DFT results

At the r²SCAN level, Sc2NiPt2Zn (Ibam, orthorhombic) shows a NN Ni–Pt separation of 2.58 angstrom, a NN Pt–Zn separation of 2.61 angstrom and a NN Sc–Pt separation of 2.74 angstrom.

At the r²SCAN level, Cd2RuF8 (C2/m, monoclinic) shows a NN Ru–F separation of 1.92 angstrom and a NN Cd–F separation of 2.18 angstrom.

According to r²SCAN+rVV10, Sc3BiSb2 (C2/c, monoclinic) has a NN Sc–Sb separation of 2.92 angstrom and a NN Sc–Bi separation of 2.97 angstrom.

According to r²SCAN+rVV10, MnH2Te2 (C2/m, monoclinic) has a distance between nearest hydrogen atoms of 0.75 angstrom and a NN Mn–Te separation of 2.70 angstrom.

At the r²SCAN+U level, LiCrF4 (I41md, tetragonal) shows a NN Cr–F separation of 1.86 angstrom and a NN Li–F separation of 1.94 angstrom.

At the r²SCAN level, TaV2Ru3 (P4/mmm, tetragonal) shows a NN V–Ru separation of 2.49 angstrom and a NN Ta–Ru separation of 2.87 angstrom.

At the r²SCAN level, AgAlS2 (R-3m) shows a NN Ag–S separation of 2.36 angstrom and a NN Al–S separation of 2.41 angstrom.

According to r²SCAN, CaAgP (P21/m, monoclinic) has a NN Ag–P separation of 2.66 angstrom and a NN Ca–P separation of 2.89 angstrom.